Computed values

rhombohedral perovskite lanthanum aluminium oxide, Ga dopant on an Al site (Ga_Al), chemical potentials referenced to the elemental phases; rev-vdW-DF2 with HSE06 band edges (remark: not checked against measurements); defect formation energy at mid-gap: 3.44 eV; stable charge state q at midgap EF: 0.00 e
CH₃CH(CH₃)OH* → CH₃CH(CH₂)OH* + H* on Ru(0001) precovered with 9.8 CO/nm², in-plane cell area 1.02 nm²; rev-vdW-DF2 (remark: this method missed its lab check on clean surfaces' barriers; any barrier to entering the layer is left out); transition-state energy referenced to the vapor-phase reactant: -0.03 eV
amorphous-phase Hf₂Si₂O₅N₂, reaction Si-O + NH3 → Si-NH2 + H-O of one molecule with one Si-O bond, at one 1.61 Å bond picked for a low product, with the attacked Si bonded to 3 O and 1 N, and the leaving O to 1 Si and 1 Hf at an angle of 97° to the bond; PBE0-D3(BJ) on r2SCAN+rVV10 geometries (remark: barely checked against measurements; a learned potential made the glass; probably about 0.2 eV too low, to judge by coupled cluster on molecules; the search is unsure in glasses with a metal; the highest of 2 saddles); reaction barrier measured from the free molecule and the empty glass: 1.14 eV
Te-doped GaP (F-43m, 3.9×10²⁰ cm⁻³, 1.56% of P sites substituted), periodic dopants in charge state q = 0, undoped lattice parameters from r2SCAN, w/o SOC; r²SCAN (remark: the same calculation in HSE06 missed its lab check); theoretical electron-induced band gap change in the pristine host (jellium model, equal carrier density): -0.004 eV
m-HfO₂(001), bare and reconstructed, then with O replaced by 2 Cl at 2.8 per nm², recoil ejection of Cl from the surface, Cl recoil perpendicular to and away from the surface, site 2.26 Å below the outermost atom, 3 Cl–Hf surface bonds, cell area 1.06 nm², 0 K; PBEsol on r2SCAN geometries (remark: not checked against measurements); unrelaxed removal energy of neutral Cl (all atoms fixed): 5.82 eV
hydroxylated anatase TiO₂(001) with 4.7 terminal OH/nm², reaction O-H* + Ti(C5Me5)(OMe)3 → O-Ti(OMe)3* + C5Me5H (first ligand exchange), A = 1.28 nm² per surface cell; RPBE//r2SCAN+rVV10 (remark: not checked against measurements); adsorption energy of the reactant before it reacts (negative values mean binding): 0.09 eV; reaction energy with both reactants and products at infinite separation: -0.58 eV; E_rxn at the most stable site found (separated products vs. separated reactants): -0.43 eV; pre-desorption reaction energy, from separated reactants to adsorbed products: 1.59 eV; desorption energy of the volatile product: -2.17 eV
amorphous In-Ga oxide (In:Ga = 1:5), O atom (bonded to 3 Ga; 3.96 Å from the defect) at an O vacancy holding one H (charge -1; as H on metal; the missing O was bonded to 1 In and 2 Ga; nearest metals Ga at 1.7 Å, In at 1.8 Å, Ga at 2.2 Å, Ga at 3.2 Å and Ga at 3.3 Å); HSE06 on r2SCAN geometries (remark: such values missed their lab check; a learned potential made the glass; metals trap two of the electrons, and in HSE06 such forms are almost never as stable as charge +1); ¹⁷O quadrupole coupling constant (C_Q): 5.54 MHz
Mg at an Ir site in a-Ir₄₅Ta₅₅, average over sites; PBEsol on r2SCAN geometries (remark: not checked against measurements; a learned potential made the glass; only 1 site gave a value; sites were chosen for an easy hop of the host's atom); vacancy-mediated migration barrier into an adjacent Ir vacancy: 0.88 eV
structural model 2 of the Si(001)/SiO₂ interface, Si dangling bond (backed by three Si, a centre of the Pb family) near the interface, 1.1 Å into the Si from interface 1, total charge -1, reaction: Si-H → H in one of that atom's back bonds; r²SCAN (remark: one path at one site in one model; a carrier stays in the bands, so the reacting atoms have another charge; the same calculation in HSE06 missed its lab check); ΔE‡ (forward): 1.62 eV; ETS − EFS: 0.19 eV; energy of the final state relative to the initial state: 1.43 eV
otherwise H-terminated Si(110), band of the Si-H stretch of SiH bonded to Ge and two Si (one mode per cell) at the reacting site after the step B2H6(g) → BH3* + BH3(g) (at two bonded surface atoms (bare Ge and bare Ge)), in-plane cell area of 1.3 nm²; PBEsol (remark: the product may have lower forms); harmonic vibrational frequency: 2084 cm⁻¹
(111) face of bare rhodium, ordered monolayer of the thiol C11H25NS (R-SH → RS* + ½ H2, R = 11-aminoundecyl), 4.02 molecules/nm², 1 per cell; rev-vdW-DF2; tail gauche bond count: 0 per cell; average number of molecule–surface bonds: 3 per molecule; mean S_ads–Rh_surf bond length: 2.49 Å
Zr(NEtMe)4 adsorbed on Ge(100)-(2×1), with one OH and one H on each dimer, and every OH on the same side of the row, coverage 0.39 per nm², reacted: ZrC12H33N4 (with H from the surface, on O); r2SCAN+rVV10 (remark: not checked against measurements; other products may be lower); adsorption energy of the reacted state relative to the gas-phase molecule (negative if exothermic): -2.67 eV
gas-phase dissociative electron attachment e⁻ + Sb(tBu)Cl2 → Sb(tBu)Cl + Cl⁻; CCSD(T)//ωB97X-D3(BJ) (remark: not checked against measurements); reaction threshold energy from thermochemistry at 0 K: -0.04 eV
the gas-phase ligand exchange TiBr4 + GeH4 → TiHBr3 + GeH3Br; transition-state theory with Eckart tunneling on PW6B95-D3(BJ)//ωB97X-D3(BJ) (remark: not checked against measurements); log10 rate constant (cm3 molecule-1 s-1, 100 °C, high-P limit): -31.0; log10 rate constant (cm3 molecule-1 s-1, 200 °C, high-P limit): -27.1; log10 rate constant (cm3 molecule-1 s-1, 300 °C, high-P limit): -24.5; log10 rate constant (cm3 molecule-1 s-1, 400 °C, high-P limit): -22.7
single-layer WSe₂ with an amorphous Al₂O₃ overlayer, Al atom (bonded to 6 O at 1.81 to 2.08 Å; 2.0 Å from the defect's centre; 3.4 Å into the amorphous Al2O3 from the interface) at an O dangling bond (backed by one Al) (charge -1; 1.7 Å into the amorphous Al2O3 from the interface) in a stack; HSE06 ΔSCF on HSE06+D3(BJ) geometries (remark: atoms' shifts narrowly missed their lab check; one small model of the interface; includes a wider rearrangement of the stack; a bond of the stack has broken; the defect has rebonded away from its first site; the frozen core made Al's shifts 12% off in test molecules); aluminum 2p binding energy minus its average over the interior of the amorphous Al₂O₃ lacking the defect: -0.76 eV
Ru/o-Hf₀.₅Zr₀.₅O₂/Ru stack in short circuit ((001)-oriented Pca2_1 film, (0001)-oriented metal), 8 cation planes thick, ordered alloy, hcp Ru strained to fit the film, abrupt single-domain model, polarization counted from cubic fluorite, polarized from bottom to top, with one O vacancy in the outermost layer at the top interface, one per 79 Å², neutral cell; LDA on r2SCAN+rVV10 geometries (remark: not checked against measurements; the electrode is strained by up to 5.9%); defect formation energy of the vacancy (chemical potential from O₂ at 0 K, no correction applied): 4.20 eV